Simulation summary

DFT-PBEsol predicts that BaSrTi2O6 (space group Amm2) (-1% uniaxial strain along [100]) has a longest center-to-vertex distance in the Ba coordination polyhedron of 2.881 angstrom.